Computed values

[r2SCAN+D3(BJ)] Hf2TaSSe5 (Cm, No. 8), 2D sheet, 2 layers thick: cleavage energy = 0.40 J/m2
[PET-OMAD-S+D3(BJ) (machine-learned potential)] zirconium tin selenide (ZrSnSe4) (P21/m, No. 11), 2D sheet, 1L nanosheet: cleavage energy = 0.63 J/m2
[r2SCAN+rVV10] CaSb2O4 (C2/m, No. 12), 2D sheet, 2 layers thick: cleavage energy = 0.32 J/m2
[DFT (LDA)] SbAt3 (R-3, No. 148), 2D sheet, 3 layers thick: cleavage energy = 0.20 J/m2
[rev-vdW-DF2] calcium bismuth oxide (CaBi2O4) (R-3m, No. 166), 2D sheet, 2 layers thick: cleavage energy = 0.23 J/m2
[rVV10] vanadium tin sulfide (VSnS4) (C2/m, No. 12), 2D sheet, 2 layers thick: cleavage energy = 0.40 J/m2
[r2SCAN+D3(BJ)] Al2S2Se (C2/m, No. 12), 2D sheet, 4 layers thick: cleavage energy = 0.29 J/m2
[rev-vdW-DF2] Ge2SSe (Pmc21, No. 26), 2D sheet, 4 layers thick: cleavage energy = 0.52 J/m2
[r2SCAN+D3(BJ)+SOC] HfZrSnS6 (R3), sheet, 2 layers: cleavage energy = 0.32 J/m2
[rVV10] lanthanum lead iodide (La2PbI2) (R-3m, No. 166), 2D sheet, 1L nanosheet: cleavage energy = 0.26 J/m2
[rVV10] titanium palladium sulfide (Ti2PdS6) (P-1, No. 2), 2D sheet, 2 layers thick: cleavage energy = 0.47 J/m2
[LDA+SOC] RhTeBr (P3m1, No. 156), 2D sheet, 4 layers thick: cleavage energy = 0.24 J/m2
[r2SCAN+D3(BJ)] Mo2SeTe3 (Pm, No. 6), 2D sheet, 2 layers thick: cleavage energy = 0.41 J/m2
[rVV10] ZrS2I2 (C2/m, No. 12), 2D sheet, 1L nanosheet: cleavage energy = 0.25 J/m2
[optB88-vdW] HfTiTe4 (P2/m), sheet, 1 layer: cleavage energy = 0.38 J/m2
[rVV10] HfSeTe (C2/m, No. 12), 2D sheet, 3 layers thick: cleavage energy = 0.42 J/m2